Computed values

[SevenNet-l3i5 (machine-learned potential)] SnNiPd (space group P4/nmm, tetragonal): volume = 16.3 Å³ per atom
[SOGGA] Au2Ca3SrSb2 (space group P-4m2, tetragonal): volume = 26.0 Å³ per atom